DFT results

Crystal	Space group	System	Functional	Result
tetragonal CaO2	I4/mmm, No. 139	P = 12 GPa	HSE	theoretical energy gap 4.78 eV
trigonal SnZnS2	P3m1, No. 156	-	rev-vdW-DF2	bulk modulus 33 GPa